At the binary-encounter-Bethe (BEB) theory on Hartree-Fock orbitals with an ωB97M-V threshold level, gaseous BCl(NH2) (name: amidochloroboron) (remark: not checked against measurements) shows a maximum total electron-impact ionization cross section of 7.50 Å² and a peak position of the electron-impact ionization cross section of 72 eV.
According to LC-ωPBE-D3(BJ)/SMD//B3LYP-D4, Si-Ge bond breaking by F⁻(aq) in SiGe modeled as a Si(GeH₃)F₂-GeH₃ cluster (plus 3 explicit H2O, etchant conc. 1 M, proceeding associatively) (remark: this method missed its lab check; no saddle was found, so a constrained structure stands in for it; in ωB97M-V/SMD it lies below a neighboring minimum, so is no barrier from that side) has a ΔG‡ for Si-O bond formation via TS3 measured from the separated reactants at 25 °C of 54.4 kJ/mol.